Relaxed structures from a DFT study of As substituting for Si at the metastable form of the coincidence interface of Si-terminated NiSi2(111) with O-terminated α-quartz SiO2(0001)

They can include metastable forms and reference structures, such as a clean host or a free molecule. Learned potentials proposed many of the starting structures, and made any amorphous part.

A slab (Ni37O48Si94, net moment 3.8 μB), relaxed in r2SCAN with the first 33 atoms held:
179
Lattice="9.52 3.2978 0 -7.616 6.5957 0 0 0 39.92" pbc="T T F"
Si -4.725 6.438 15.118
Si 0.007 7.894 15.111
Si -1.216 3.281 15.294
Si 3.422 4.505 15.457
O 3.299 1.285 15.722
O 0.062 6.481 15.89
O -1.65 4.631 16.091
O -0.281 2.346 16.247
O 0.057 9.114 16.187
O -5.008 5.403 16.331
O 2.869 5.795 16.277
O 3.897 3.492 16.68
Si -0.904 5.771 17.042
Si 3.814 1.872 17.183
Si 0.181 2.374 17.831
Si 2.185 5.782 17.799
Si 0.182 8.958 17.827
Si -5.48 5.61 17.904
Si 5.989 5.664 18.043
Ni -1.783 7.681 18.413
Ni 2.107 1.283 18.648
Ni 0.314 4.602 18.624
Ni 4.049 4.513 18.654
Ni 2.094 7.889 18.708
Ni -3.618 4.494 18.822
Ni 7.812 4.509 18.758
Si 5.904 3.304 19.25
Si 0.221 0.179 19.264
Si 2.149 3.438 19.348
Si -1.619 3.474 19.327
Si -3.626 6.698 19.329
Si 3.986 6.716 19.282
Si 0.19 6.78 19.31
O 2.364 9.02 6.498
O -2.157 7.376 6.636
O 0.923 4.123 6.864
O 5.603 5.745 6.885
O 2.718 2.309 7.579
O 7.404 3.975 7.665
O -0.725 0.842 8.049
Si 1.933 9.233 8.041
O 4.072 2.457 8.069
Si 1.76 3.575 8.131
Si -2.753 7.576 8.123
Si 6.477 5.285 8.164
O -3.747 6.405 8.603
O 0.892 8.161 8.637
O -2.023 3.089 8.764
O 2.733 4.647 8.855
O -6.347 6.036 9.069
O 0.668 3.003 9.188
O 5.406 4.817 9.292
O -1.66 7.827 9.291
Si -4.889 6.228 9.722
Si -0.811 3.178 9.825
Si -0.18 8.156 9.834
Si 3.929 4.666 9.939
O -0.832 4.641 10.503
O 7.412 2.97 10.63
O -4.492 4.937 10.627
O 2.662 0.952 10.652
O 3.829 3.349 10.872
O 3.707 5.947 10.9
O 0.281 7.018 10.882
O -1.074 2.083 10.986
Si 3.141 2.118 11.643
Si -0.283 5.691 11.583
Si 7.876 4.066 11.709
Si 4.315 7.219 11.66
O 3.099 8.011 12.354
O 1.823 2.605 12.461
O 0.938 5.091 12.476
O -1.552 6.086 12.501
O 4.266 1.53 12.643
O 9.074 3.5 12.624
O 6.611 4.418 12.672
O 5.362 6.727 12.808
Si 1.166 3.763 13.372
Si -2.431 7.058 13.414
Si 2.331 8.98 13.363
Si 5.893 5.466 13.666
O -0.31 3.441 13.964
O -3.429 6.055 14.234
O 1.321 8.033 14.208
O -6.095 6.473 14.27
O -1.409 7.941 14.332
O 4.644 4.796 14.466
O 2.167 3.959 14.629
O -2.6 2.6 14.844
Si -1.713 7.781 20.763
Si 2.13 1.243 20.896
Si 0.257 4.532 20.887
Si 4.037 4.472 20.884
Si 2.121 7.827 20.936
Si 7.838 4.532 20.962
Si -3.537 4.553 21.003
Ni 0.221 0.138 21.724
Ni 5.939 3.374 21.678
Ni -3.59 6.747 21.747
Ni 0.203 6.73 21.718
Ni 4.05 6.696 21.676
Ni -1.637 3.429 21.757
Ni 2.143 3.43 21.76
Si -5.492 5.62 22.431
Si 2.122 5.634 22.428
Si 5.953 5.595 22.421
Si 0.226 8.917 22.444
Si 0.251 2.323 22.466
Si 4.036 2.326 22.473
Si -1.68 5.641 22.462
Si 0.217 0.13 24.032
Si -1.667 3.429 24.046
Si 2.139 3.425 24.044
Si 5.933 3.406 23.996
Si -3.585 6.742 24.035
Si 0.213 6.723 24.023
Si 4.036 6.723 24.002
Ni 0.242 2.32 24.809
Ni 4.038 2.333 24.825
Ni -5.492 5.629 24.777
Ni -1.694 5.638 24.805
Ni 2.132 5.638 24.775
Ni 5.935 5.606 24.757
Ni 0.216 8.913 24.791
Si -3.593 4.513 25.543
Si 0.221 4.534 25.531
Si 7.843 4.521 25.542
Si 2.142 1.229 25.591
Si 4.03 4.527 25.558
Si -1.687 7.829 25.598
Si 2.13 7.829 25.555
Si 0.238 2.329 27.137
Si -5.479 5.638 27.132
Si -1.709 5.648 27.137
Si 2.127 5.628 27.119
Si 5.927 5.604 27.107
Si 0.22 8.918 27.133
Si 4.036 2.324 27.164
Ni -3.597 4.502 27.844
Ni 0.204 4.547 27.811
Ni 7.845 4.521 27.835
Ni 2.143 1.24 27.916
Ni 4.024 4.517 27.869
Ni -1.69 7.835 27.925
Ni 2.14 7.83 27.853
Si -1.68 3.422 28.638
Si 0.238 0.137 28.685
Si 5.958 3.433 28.735
Si 2.08 3.455 28.716
Si -3.58 6.695 28.744
Si 0.224 6.741 28.654
Si 4.019 6.713 28.699
Si -3.599 4.445 30.229
Si 4.037 4.42 30.188
Si 7.897 4.536 30.202
Si 0.15 4.61 30.175
Si 2.138 7.853 30.224
Si 2.233 1.266 30.354
Si -1.765 7.872 30.397
Ni 0.266 0.152 30.933
Ni -1.656 3.414 30.878
Ni 0.217 6.778 30.88
Ni 6.07 3.534 31.011
Ni 1.928 3.579 30.992
Ni -3.569 6.533 31.01
Ni 3.998 6.725 30.962
Ni 4.002 2.34 31.35
Si 0.25 8.964 31.944
Si -5.482 5.603 31.971
Si -1.651 5.62 31.953
Si 5.995 5.662 31.99
Si 1.993 5.783 32.047
Si 0.202 2.316 32.051
Ni 3.869 4.617 32.398
Si 2.625 2.754 33.054
Si 0.281 0.104 33.29
Si -1.693 3.462 33.252
Si 0.181 6.85 33.27
Si 4.094 6.756 33.36

A slab (AsNi37O48Si93, net moment 3.8 μB), relaxed in r2SCAN with the first 33 atoms held:
179
Lattice="9.52 3.2978 0 -7.616 6.5957 0 0 0 39.92" pbc="T T F"
Si -4.725 6.438 15.118
Si 0.007 7.894 15.111
Si -1.216 3.281 15.294
Si 3.422 4.505 15.457
O 3.299 1.285 15.722
O 0.062 6.481 15.89
O -1.65 4.631 16.091
O -0.281 2.346 16.247
O 0.057 9.114 16.187
O -5.008 5.403 16.331
O 2.869 5.795 16.277
O 3.897 3.492 16.68
Si -0.904 5.771 17.042
Si 3.814 1.872 17.183
Si 0.181 2.374 17.831
Si 2.185 5.782 17.799
Si 0.182 8.958 17.827
Si -5.48 5.61 17.904
Si 5.989 5.664 18.043
Ni -1.783 7.681 18.413
Ni 2.107 1.283 18.648
Ni 0.314 4.602 18.624
Ni 4.049 4.513 18.654
Ni 2.094 7.889 18.708
Ni -3.618 4.494 18.822
Ni 7.812 4.509 18.758
Si 5.904 3.304 19.25
Si 0.221 0.179 19.264
Si 2.149 3.438 19.348
Si -1.619 3.474 19.327
Si -3.626 6.698 19.329
Si 3.986 6.716 19.282
Si 0.19 6.78 19.31
O 2.366 9.023 6.498
O -2.162 7.374 6.634
O 0.919 4.119 6.865
O 5.604 5.747 6.885
O 2.716 2.307 7.579
O 7.405 3.977 7.664
O -0.725 0.844 8.048
Si 1.932 9.235 8.041
O 4.07 2.455 8.069
Si 1.758 3.573 8.132
Si -2.756 7.574 8.122
Si 6.477 5.286 8.164
O -3.75 6.403 8.602
O 0.89 8.162 8.633
O -2.023 3.09 8.764
O 2.732 4.646 8.853
O -6.35 6.037 9.071
O 0.668 3.002 9.19
O 5.405 4.817 9.29
O -1.661 7.823 9.288
Si -4.891 6.227 9.723
Si -0.812 3.176 9.827
Si -0.181 8.154 9.831
Si 3.928 4.665 9.936
O -0.832 4.638 10.508
O 7.408 2.966 10.63
O -4.494 4.936 10.626
O 2.663 0.951 10.654
O 3.83 3.348 10.87
O 3.706 5.945 10.898
O 0.283 7.015 10.876
O -1.078 2.08 10.984
Si 3.14 2.119 11.643
Si -0.283 5.692 11.583
Si 7.877 4.061 11.708
Si 4.317 7.215 11.66
O 3.104 8.003 12.362
O 1.821 2.609 12.458
O 0.937 5.095 12.479
O -1.553 6.091 12.498
O 4.264 1.533 12.647
O 9.081 3.495 12.614
O 6.616 4.409 12.678
O 5.369 6.72 12.802
Si 1.166 3.765 13.372
Si -2.433 7.06 13.414
Si 2.333 8.978 13.363
Si 5.896 5.461 13.666
O -0.311 3.441 13.963
O -3.429 6.056 14.234
O 1.32 8.035 14.207
O -6.095 6.473 14.27
O -1.41 7.941 14.333
O 4.644 4.796 14.465
O 2.167 3.958 14.629
O -2.599 2.599 14.844
Si -1.713 7.782 20.761
Si 2.131 1.244 20.897
Si 0.259 4.537 20.887
Si 4.04 4.471 20.883
Si 2.121 7.828 20.937
Si 7.847 4.529 20.963
Si -3.537 4.551 21.002
Ni 0.228 0.134 21.739
Ni -1.634 3.43 21.749
Ni 5.944 3.376 21.677
Ni -3.591 6.744 21.745
Ni 0.198 6.737 21.721
Ni 4.05 6.691 21.676
Ni 2.145 3.431 21.76
Si -5.485 5.612 22.442
Si 2.118 5.637 22.428
Si 5.959 5.597 22.42
Si 0.251 2.325 22.468
Si 4.04 2.325 22.465
Si -1.68 5.639 22.463
Si 0.228 8.921 22.459
Si 0.228 0.127 24.047
Si -1.66 3.432 24.037
Si 2.142 3.43 24.044
Si 5.939 3.411 23.994
Si -3.584 6.737 24.034
Si 0.204 6.735 24.026
Si 4.035 6.717 24.001
Ni 0.246 2.326 24.808
Ni 4.045 2.331 24.815
Ni -5.476 5.609 24.799
Ni -1.697 5.634 24.806
Ni 2.114 5.645 24.774
Ni 5.946 5.613 24.751
Ni 0.217 8.927 24.818
Si 0.213 4.534 25.542
Si 4.029 4.537 25.517
Si 2.146 1.22 25.572
Si -3.576 4.505 25.583
Si 7.848 4.538 25.564
Si -1.684 7.823 25.6
Si 2.13 7.831 25.568
Si 0.244 2.336 27.133
Si 4.044 2.315 27.148
Si -1.704 5.649 27.14
Si 2.112 5.645 27.114
Si 5.939 5.61 27.1
Si -5.457 5.614 27.154
Si 0.227 8.932 27.155
Ni 4.014 4.524 27.798
Ni 0.187 4.557 27.833
Ni 2.149 1.222 27.884
Ni -3.56 4.482 27.918
Ni 7.861 4.553 27.874
Ni -1.687 7.826 27.936
Ni 2.143 7.835 27.872
Si 2.095 3.448 28.628
Si 5.935 3.455 28.649
Si 0.246 0.133 28.687
Si -3.586 6.689 28.733
Si 4.021 6.698 28.698
Si 0.233 6.762 28.683
Si -1.654 3.427 28.756
Si 4.028 4.438 30.125
Si 7.909 4.539 30.233
Si 0.191 4.67 30.177
Si 2.245 1.285 30.295
Si -3.522 4.415 30.332
Si 2.152 7.832 30.265
Si -1.764 7.873 30.411
Ni 0.324 0.159 30.94
Ni 6.023 3.525 30.879
Ni 1.985 3.59 30.856
Ni 4.088 6.673 30.936
Ni 0.218 6.827 30.944
Ni -3.63 6.535 30.993
Ni -1.519 3.418 31.101
Ni 3.999 2.344 31.318
Si -5.54 5.52 31.822
Si -1.697 5.732 31.796
Si 0.232 9.009 31.771
Si 0.372 2.247 31.913
Si 5.975 5.562 31.88
Ni 3.806 4.633 32.336
Si 1.625 5.547 32.31
Si 2.603 2.799 33.005
Si -0.533 4.397 33.286
Si -0.232 0.227 33.368
Si -1.66 2.353 33.397
As 3.439 6.761 33.368

A slab (AsNi37O48Si93, net moment 3.8 μB), relaxed in r2SCAN with the first 33 atoms held:
179
Lattice="9.52 3.2978 0 -7.616 6.5957 0 0 0 39.92" pbc="T T F"
Si -4.725 6.438 15.118
Si 0.007 7.894 15.111
Si -1.216 3.281 15.294
Si 3.422 4.505 15.457
O 3.299 1.285 15.722
O 0.062 6.481 15.89
O -1.65 4.631 16.091
O -0.281 2.346 16.247
O 0.057 9.114 16.187
O -5.008 5.403 16.331
O 2.869 5.795 16.277
O 3.897 3.492 16.68
Si -0.904 5.771 17.042
Si 3.814 1.872 17.183
Si 0.181 2.374 17.831
Si 2.185 5.782 17.799
Si 0.182 8.958 17.827
Si -5.48 5.61 17.904
Si 5.989 5.664 18.043
Ni -1.783 7.681 18.413
Ni 2.107 1.283 18.648
Ni 0.314 4.602 18.624
Ni 4.049 4.513 18.654
Ni 2.094 7.889 18.708
Ni -3.618 4.494 18.822
Ni 7.812 4.509 18.758
Si 5.904 3.304 19.25
Si 0.221 0.179 19.264
Si 2.149 3.438 19.348
Si -1.619 3.474 19.327
Si -3.626 6.698 19.329
Si 3.986 6.716 19.282
Si 0.19 6.78 19.31
O 2.368 9.024 6.498
O -2.16 7.375 6.634
O 0.921 4.121 6.865
O 5.606 5.748 6.885
O 2.719 2.309 7.579
O 7.407 3.978 7.665
O -0.722 0.846 8.047
Si 1.935 9.237 8.04
O 4.073 2.456 8.069
Si 1.761 3.575 8.131
Si -2.753 7.576 8.122
Si 6.479 5.288 8.164
O -3.746 6.404 8.603
O 0.893 8.164 8.634
O -2.02 3.092 8.764
O 2.735 4.647 8.852
O -6.347 6.039 9.07
O 0.671 3.003 9.19
O 5.407 4.82 9.291
O -1.658 7.825 9.288
Si -4.888 6.229 9.723
Si -0.809 3.177 9.826
Si -0.179 8.156 9.831
Si 3.93 4.668 9.937
O -0.83 4.639 10.508
O 7.41 2.967 10.631
O -4.493 4.938 10.627
O 2.665 0.953 10.653
O 3.831 3.35 10.87
O 3.706 5.948 10.898
O 0.285 7.016 10.876
O -1.075 2.081 10.984
Si 3.141 2.122 11.643
Si -0.283 5.695 11.583
Si 7.876 4.064 11.708
Si 4.315 7.219 11.66
O 3.1 8.009 12.356
O 1.821 2.612 12.456
O 0.936 5.098 12.482
O -1.555 6.095 12.494
O 4.262 1.536 12.649
O 9.076 3.499 12.621
O 6.612 4.416 12.673
O 5.363 6.725 12.806
Si 1.165 3.767 13.372
Si -2.433 7.062 13.414
Si 2.331 8.98 13.363
Si 5.894 5.465 13.666
O -0.311 3.442 13.964
O -3.429 6.056 14.233
O 1.32 8.034 14.208
O -6.095 6.473 14.27
O -1.409 7.942 14.332
O 4.644 4.796 14.465
O 2.167 3.958 14.629
O -2.599 2.6 14.843
Si -1.713 7.783 20.761
Si 2.13 1.246 20.897
Si 0.26 4.538 20.886
Si 4.039 4.472 20.884
Si 2.122 7.83 20.936
Si 7.846 4.53 20.963
Si -3.538 4.553 21.002
Ni 0.228 0.137 21.74
Ni -1.634 3.431 21.747
Ni 5.943 3.376 21.677
Ni -3.591 6.746 21.745
Ni 0.2 6.739 21.719
Ni 4.05 6.692 21.679
Ni 2.144 3.433 21.764
Si -5.485 5.614 22.442
Si 2.116 5.639 22.431
Si 5.96 5.597 22.421
Si 0.25 2.327 22.471
Si 4.039 2.325 22.468
Si -1.679 5.641 22.462
Si 0.227 8.922 22.459
Si 0.226 0.13 24.047
Si -1.661 3.433 24.035
Si 2.142 3.431 24.047
Si 5.938 3.409 23.996
Si -3.584 6.736 24.033
Si 0.207 6.737 24.023
Si 4.036 6.716 24.003
Ni 0.243 2.33 24.812
Ni 4.045 2.329 24.82
Ni -5.478 5.61 24.797
Ni -1.693 5.636 24.802
Ni 2.113 5.647 24.782
Ni 5.948 5.61 24.755
Ni 0.216 8.928 24.817
Si 4.028 4.536 25.518
Si 2.142 1.221 25.571
Si -3.574 4.506 25.571
Si 0.211 4.537 25.551
Si 7.851 4.535 25.572
Si -1.682 7.823 25.604
Si 2.127 7.835 25.57
Si 0.242 2.337 27.137
Si -5.461 5.612 27.147
Si -1.7 5.649 27.136
Si 5.942 5.604 27.101
Si 2.112 5.65 27.12
Si 4.044 2.313 27.153
Si 0.226 8.933 27.157
Ni 4.012 4.524 27.798
Ni 0.189 4.561 27.849
Ni 2.144 1.218 27.88
Ni -3.556 4.48 27.895
Ni 7.868 4.545 27.886
Ni -1.683 7.824 27.944
Ni 2.138 7.843 27.874
Si 2.096 3.444 28.629
Si 0.255 0.127 28.72
Si 5.934 3.455 28.654
Si -3.59 6.684 28.716
Si 4.021 6.706 28.682
Si 0.238 6.766 28.698
Si -1.656 3.419 28.756
Si 4.016 4.46 30.127
Si 7.907 4.521 30.247
Si 0.18 4.676 30.194
Si 2.228 1.297 30.279
Si -3.517 4.398 30.292
Si 2.151 7.824 30.282
Si -1.775 7.875 30.416
Ni 5.997 3.532 30.882
Ni 1.972 3.585 30.855
Ni 4.079 6.683 30.915
Ni 0.316 0.148 30.984
Ni -3.622 6.524 30.959
Ni 0.21 6.837 30.961
Ni -1.53 3.396 31.096
Ni 3.982 2.33 31.322
Si -1.701 5.717 31.769
Si 0.203 9.015 31.777
Si 5.908 5.579 31.9
Si 0.357 2.234 31.957
As -5.525 5.504 32.096
Ni 3.783 4.605 32.344
Si 1.609 5.485 32.307
Si 2.573 2.777 33.01
Si -0.56 4.38 33.271
Si 3.515 6.642 33.343
Si -1.737 2.378 33.398
Si 9.155 3.576 33.422

A slab (AsNi37O48Si93, net moment 3.7 μB), relaxed in r2SCAN with the first 33 atoms held:
179
Lattice="9.52 3.2978 0 -7.616 6.5957 0 0 0 39.92" pbc="T T F"
Si -4.725 6.438 15.118
Si 0.007 7.894 15.111
Si -1.216 3.281 15.294
Si 3.422 4.505 15.457
O 3.299 1.285 15.722
O 0.062 6.481 15.89
O -1.65 4.631 16.091
O -0.281 2.346 16.247
O 0.057 9.114 16.187
O -5.008 5.403 16.331
O 2.869 5.795 16.277
O 3.897 3.492 16.68
Si -0.904 5.771 17.042
Si 3.814 1.872 17.183
Si 0.181 2.374 17.831
Si 2.185 5.782 17.799
Si 0.182 8.958 17.827
Si -5.48 5.61 17.904
Si 5.989 5.664 18.043
Ni -1.783 7.681 18.413
Ni 2.107 1.283 18.648
Ni 0.314 4.602 18.624
Ni 4.049 4.513 18.654
Ni 2.094 7.889 18.708
Ni -3.618 4.494 18.822
Ni 7.812 4.509 18.758
Si 5.904 3.304 19.25
Si 0.221 0.179 19.264
Si 2.149 3.438 19.348
Si -1.619 3.474 19.327
Si -3.626 6.698 19.329
Si 3.986 6.716 19.282
Si 0.19 6.78 19.31
O 2.373 9.028 6.499
O -2.168 7.368 6.63
O 0.913 4.114 6.868
O 5.606 5.751 6.882
O 2.71 2.301 7.582
O 7.407 3.98 7.66
O -0.724 0.846 8.048
Si 1.933 9.237 8.04
O 4.067 2.452 8.063
Si 1.755 3.569 8.133
Si -2.759 7.571 8.12
Si 6.478 5.288 8.161
O -3.753 6.402 8.604
O 0.888 8.164 8.627
O -2.023 3.091 8.765
O 2.731 4.643 8.851
O -6.353 6.036 9.076
O 0.667 2.999 9.196
O 5.404 4.816 9.285
O -1.662 7.819 9.283
Si -4.893 6.225 9.726
Si -0.814 3.174 9.83
Si -0.183 8.153 9.825
Si 3.929 4.661 9.932
O -0.834 4.636 10.512
O 7.403 2.964 10.626
O -4.496 4.932 10.626
O 2.663 0.946 10.661
O 3.832 3.342 10.864
O 3.707 5.939 10.897
O 0.284 7.014 10.87
O -1.085 2.079 10.987
Si 3.138 2.12 11.643
Si -0.285 5.696 11.582
Si 7.879 4.054 11.706
Si 4.323 7.206 11.66
O 3.115 7.987 12.377
O 1.818 2.617 12.453
O 0.933 5.102 12.484
O -1.558 6.101 12.491
O 9.094 3.484 12.596
O 4.258 1.539 12.655
O 6.626 4.393 12.69
O 5.384 6.707 12.791
Si 1.164 3.769 13.372
Si -2.435 7.064 13.415
Si 2.338 8.973 13.362
Si 5.901 5.453 13.667
O -0.312 3.442 13.963
O -3.43 6.055 14.233
O 1.318 8.037 14.206
O -6.096 6.475 14.271
O -1.411 7.941 14.335
O 4.644 4.796 14.465
O 2.167 3.959 14.629
O -2.599 2.597 14.848
Si -1.712 7.781 20.764
Si 2.131 1.244 20.897
Si 0.258 4.532 20.887
Si 4.041 4.471 20.883
Si 2.123 7.829 20.936
Si 7.844 4.535 20.962
Si -3.536 4.557 21.003
Ni 0.224 0.139 21.728
Ni 5.946 3.376 21.673
Ni 0.204 6.731 21.712
Ni 4.051 6.693 21.67
Ni -1.639 3.433 21.756
Ni 2.145 3.431 21.759
Ni -3.591 6.749 21.753
Si -5.491 5.614 22.429
Si 2.123 5.636 22.428
Si 5.955 5.596 22.42
Si 0.229 8.915 22.444
Si 0.25 2.327 22.46
Si 4.041 2.332 22.469
Si -1.677 5.643 22.462
Si 0.22 0.132 24.034
Si -1.667 3.435 24.044
Si 2.149 3.426 24.043
Si 5.946 3.406 23.991
Si -3.585 6.739 24.041
Si 0.219 6.722 24.018
Si 4.04 6.713 23.995
Ni 0.242 2.333 24.799
Ni 4.056 2.339 24.819
Ni -5.496 5.609 24.773
Ni -1.689 5.642 24.805
Ni 2.135 5.636 24.774
Ni 5.938 5.603 24.757
Ni 0.223 8.908 24.793
Si 2.147 1.222 25.545
Si -3.585 4.511 25.536
Si 0.225 4.543 25.544
Si 7.85 4.519 25.53
Si 4.032 4.532 25.566
Si -1.677 7.829 25.611
Si 2.125 7.82 25.571
Si 0.244 2.342 27.122
Si -5.479 5.618 27.123
Si 2.134 5.641 27.121
Si 5.939 5.604 27.105
Si -1.688 5.655 27.14
Si 0.224 8.914 27.136
Si 4.054 2.335 27.153
Ni 2.158 1.232 27.83
Ni -3.571 4.5 27.83
Ni 7.862 4.517 27.819
Ni 0.221 4.569 27.838
Ni 4.026 4.53 27.888
Ni 2.123 7.825 27.885
Ni -1.678 7.838 27.956
Si -1.657 3.41 28.629
Si 0.269 0.15 28.662
Si 2.099 3.426 28.669
Si 5.97 3.457 28.713
Si -3.591 6.694 28.711
Si 4.036 6.731 28.706
Si 0.214 6.753 28.743
Si 2.227 1.298 30.24
Si -3.534 4.431 30.201
Si 4.023 4.407 30.223
Si 7.936 4.486 30.189
Si 0.171 4.631 30.209
Si 2.102 7.851 30.261
Si -1.775 7.912 30.411
Ni 0.353 0.165 30.905
Ni -1.592 3.342 30.864
Ni 1.947 3.519 30.917
Ni 6.051 3.575 30.972
Ni -3.613 6.524 30.964
Ni 0.147 6.809 31.041
Ni 4.038 6.777 30.973
Ni 4.003 2.303 31.435
Si -1.681 5.536 31.829
Si 2.004 5.751 31.767
Si 0.261 9.02 31.814
Si 6.002 5.674 31.931
Si 0.197 2.284 32.174
Si -5.569 5.639 32.244
Ni 3.777 4.663 32.464
Si 2.521 2.828 33.107
As -3.898 7.234 33.25
Si 0.046 0.051 33.275
Si -1.755 3.55 33.254
Si 4.29 6.724 33.399

A slab (AsNi37O48Si93, net moment 3.8 μB), relaxed in r2SCAN with the first 33 atoms held:
179
Lattice="9.52 3.2978 0 -7.616 6.5957 0 0 0 39.92" pbc="T T F"
Si -4.725 6.438 15.118
Si 0.007 7.894 15.111
Si -1.216 3.281 15.294
Si 3.422 4.505 15.457
O 3.299 1.285 15.722
O 0.062 6.481 15.89
O -1.65 4.631 16.091
O -0.281 2.346 16.247
O 0.057 9.114 16.187
O -5.008 5.403 16.331
O 2.869 5.795 16.277
O 3.897 3.492 16.68
Si -0.904 5.771 17.042
Si 3.814 1.872 17.183
Si 0.181 2.374 17.831
Si 2.185 5.782 17.799
Si 0.182 8.958 17.827
Si -5.48 5.61 17.904
Si 5.989 5.664 18.043
Ni -1.783 7.681 18.413
Ni 2.107 1.283 18.648
Ni 0.314 4.602 18.624
Ni 4.049 4.513 18.654
Ni 2.094 7.889 18.708
Ni -3.618 4.494 18.822
Ni 7.812 4.509 18.758
Si 5.904 3.304 19.25
Si 0.221 0.179 19.264
Si 2.149 3.438 19.348
Si -1.619 3.474 19.327
Si -3.626 6.698 19.329
Si 3.986 6.716 19.282
Si 0.19 6.78 19.31
O 2.373 9.027 6.5
O -2.166 7.368 6.631
O 0.915 4.114 6.867
O 5.606 5.749 6.882
O 2.712 2.302 7.582
O 7.407 3.979 7.66
O -0.723 0.846 8.047
Si 1.933 9.236 8.041
O 4.068 2.452 8.065
Si 1.756 3.57 8.133
Si -2.758 7.571 8.12
Si 6.478 5.287 8.161
O -3.752 6.401 8.603
O 0.889 8.164 8.629
O -2.023 3.091 8.764
O 2.731 4.643 8.852
O -6.352 6.037 9.076
O 0.667 3 9.195
O 5.405 4.816 9.285
O -1.661 7.82 9.285
Si -4.892 6.226 9.725
Si -0.814 3.175 9.829
Si -0.182 8.153 9.827
Si 3.929 4.663 9.933
O -0.833 4.636 10.511
O 7.404 2.964 10.627
O -4.495 4.934 10.627
O 2.664 0.948 10.658
O 3.832 3.345 10.866
O 3.707 5.941 10.896
O 0.284 7.014 10.871
O -1.084 2.079 10.986
Si 3.139 2.12 11.643
Si -0.285 5.695 11.582
Si 7.879 4.055 11.706
Si 4.323 7.209 11.66
O 3.113 7.99 12.374
O 1.819 2.615 12.454
O 0.934 5.1 12.483
O -1.557 6.099 12.492
O 9.092 3.487 12.6
O 4.26 1.538 12.653
O 6.624 4.396 12.687
O 5.382 6.709 12.793
Si 1.165 3.768 13.372
Si -2.435 7.063 13.415
Si 2.337 8.974 13.362
Si 5.9 5.454 13.667
O -0.311 3.441 13.963
O -3.43 6.055 14.233
O 1.318 8.037 14.206
O -6.096 6.475 14.271
O -1.411 7.941 14.335
O 4.643 4.796 14.465
O 2.167 3.958 14.629
O -2.599 2.597 14.847
Si -1.713 7.782 20.761
Si 2.133 1.242 20.898
Si 0.26 4.536 20.886
Si 4.039 4.471 20.883
Si 2.122 7.829 20.936
Si -3.538 4.547 21.003
Si 7.848 4.529 20.963
Ni 0.23 0.138 21.738
Ni -1.633 3.429 21.749
Ni 5.944 3.376 21.673
Ni -3.588 6.739 21.745
Ni 0.2 6.736 21.716
Ni 4.047 6.69 21.679
Ni 2.145 3.431 21.759
Si -5.486 5.612 22.439
Si 2.115 5.636 22.431
Si 5.959 5.596 22.417
Si 0.252 2.326 22.471
Si 4.04 2.321 22.458
Si -1.676 5.638 22.464
Si 0.229 8.92 22.451
Si 0.23 0.131 24.045
Si -1.657 3.43 24.038
Si 2.145 3.427 24.044
Si 5.939 3.408 23.991
Si -3.578 6.726 24.034
Si 0.211 6.735 24.02
Si 4.034 6.714 24.004
Ni 5.946 5.61 24.748
Ni 0.248 2.332 24.814
Ni 4.048 2.318 24.804
Ni -5.478 5.607 24.793
Ni -1.683 5.63 24.807
Ni 2.111 5.642 24.78
Ni 0.218 8.928 24.802
Si 4.027 4.526 25.504
Si 2.146 1.218 25.57
Si -3.571 4.505 25.565
Si 0.217 4.534 25.571
Si 7.852 4.534 25.557
Si -1.677 7.821 25.592
Si 2.125 7.833 25.561
Si 0.251 2.337 27.143
Si 4.048 2.303 27.138
Si -5.456 5.616 27.145
Si -1.685 5.641 27.142
Si 2.111 5.644 27.122
Si 5.943 5.606 27.093
Si 0.229 8.935 27.14
Ni 4.012 4.505 27.778
Ni 2.156 1.216 27.883
Ni -3.547 4.486 27.887
Ni 0.204 4.551 27.885
Ni 7.867 4.551 27.863
Ni -1.672 7.825 27.923
Ni 2.135 7.848 27.867
Si 5.945 3.452 28.636
Si 4.028 6.691 28.615
Si 0.251 0.147 28.701
Si 2.107 3.43 28.665
Si -3.569 6.687 28.719
Si 0.236 6.764 28.699
Si -1.659 3.42 28.757
Si 4.016 4.413 30.107
Si 7.915 4.524 30.227
Si 2.143 7.858 30.25
Si 2.246 1.277 30.294
Si -3.558 4.409 30.295
Si 0.168 4.66 30.251
Si -1.771 7.871 30.406
Ni 4.018 6.623 30.826
Ni 6 3.542 30.862
Ni 1.973 3.562 30.907
Ni 0.34 0.158 30.974
Ni -3.613 6.527 30.976
Ni 0.204 6.859 30.962
Ni -1.595 3.389 31.094
Ni 4.014 2.324 31.351
Si -5.489 5.487 31.825
Si -1.685 5.686 31.816
Si 0.206 9.039 31.776
Si 0.331 2.284 31.95
Si 5.875 5.6 31.936
Si 1.962 5.812 31.934
Ni 3.785 4.615 32.354
As 2.674 2.738 33.123
Si 3.945 6.786 33.264
Si -1.767 2.3 33.396
Si 9.218 3.549 33.395
Si -0.6 4.279 33.353
